2H-MoTe₂ (No. 194), two-dimensional crystal, 3L by DFT (LDA) -> mean electron effective mass 0.52 electron masses
Ba3SrH6N2Se12 (P-6) by DFT-r2SCAN -> mean electron effective mass 0.49 electron masses
V₄MoWO₁₆ (No. 5) by DFT-PBEsol (remark: doubtful: it relaxed to a cell whose proportions differ from the given one's by over 8%) -> mean electron effective mass 0.83 electron masses
Zn₂In₃GaTe₈ (No. 5) by DFT-PBEsol -> mean electron effective mass 0.10 electron masses
Sb₂Te₃ (No. 166), two-dimensional crystal, 2L by DFT (LDA) -> mean electron effective mass 0.08 electron masses
Ag₆AsPS₈ (No. 6) by DFT-r2SCAN -> mean electron effective mass 0.24 electron masses
BaSr₄Ta₂Nb₂O₁₅ (No. 156) by DFT-PBEsol -> mean electron effective mass 0.77 electron masses
LaY₂ScO₆ (No. 146) by DFT-PBE -> mean electron effective mass 0.89 electron masses
YInGaAlN₄ (No. 8) by DFT-PBEsol -> mean electron effective mass 0.19 electron masses
Mg2HfZrO6 (R3) by DFT (LDA) -> mean electron effective mass 2.17 electron masses
MgCd₂Zn₂Te₅ (No. 44) by DFT-PBEsol -> mean electron effective mass 0.09 electron masses
MoSeTe (No. 164), two-dimensional crystal, 1 ML by DFT (LDA) (remark: doubtful) -> mean electron effective mass 0.58 electron masses
Zn₄HfSnO₈ (No. 216) by DFT-r2SCAN -> mean electron effective mass 0.25 electron masses
ScTaO₄ (No. 12) by DFT-r2SCAN -> mean electron effective mass 0.94 electron masses
Hf₂ZrTi₂S₁₀ (No. 5) by rev-vdW-DF2 (remark: doubtful: the gap is so narrow that the bands may be inverted) -> mean electron effective mass 0.57 electron masses
HfZrBr₄Cl₄ (No. 3) by PBE+D3(BJ) (remark: doubtful) -> mean electron effective mass 4.38 electron masses